Within r2SCAN+rVV10, Mn2VS4 (space group Imma) is found to have a maximum atomic magnetic moment μ_max of 4.05 Bohr magnetons, a μ_0M of 0.54 T, an absolute spin polarisation at the Fermi level of 100 % and an energy change from FM to the most stable non-FM ordering of -6 meV per magnetic atom.

PNO5 (space group P21) was studied in r2SCAN+rVV10 (remark: the magnetic order is undecided), where its maximum atomic magnetic moment μ_max equals 0.57 Bohr magnetons, its μ_0M equals 0.07 T and its energy change from FM to the most stable non-FM ordering equals 0.0 meV per magnetic atom.

YZr2Te3 (space group P-6m2) was studied in r2SCAN+rVV10 (remark: the magnetic order is undecided), where its maximum atomic magnetic moment μ_max equals 0.27 Bohr magnetons, its μ_0M equals 0.06 T and its absolute spin polarisation at the Fermi level equals 61 %.

Within r2SCAN+rVV10, NiMnTe3 (space group P-3) is found to have a maximum atomic magnetic moment μ_max of 4.26 Bohr magnetons, a μ_0M of 0.00 T, an absolute spin polarisation at the Fermi level of 0.00 % and an energy change from FM to the most stable non-FM ordering of -256 meV per magnetic atom.

Within DFT (r2SCAN), Mn3MoN4 (space group R-3m) is found to have a maximum atomic magnetic moment μ_max of 3.87 Bohr magnetons, a μ_0M of 0.00 T, an absolute spin polarisation at the Fermi level of 0.00 % and an energy change from FM to the most stable non-FM ordering of -180 meV per magnetic atom.

Cu2RuO5 (space group P-1) was studied in DFT (r2SCAN), where its maximum atomic magnetic moment μ_max equals 1.12 Bohr magnetons, its μ_0M equals 0.01 T and its absolute spin polarisation at the Fermi level equals 14 %.

Within DFT (r2SCAN), Fe4Ir (space group I4/m) is found to have a maximum atomic magnetic moment μ_max of 2.94 Bohr magnetons, a μ_0M of 2.25 T, an absolute spin polarisation at the Fermi level of 18 % and an energy change from FM to the most stable non-FM ordering of 115 meV per magnetic atom.

Within DFT (r2SCAN), Cr2SiO4 (space group Fddd) is found to have a maximum atomic magnetic moment μ_max of 2.88 Bohr magnetons, a μ_0M of 0.00 T and an energy change from FM to the most stable non-FM ordering of -220.4 meV per magnetic atom.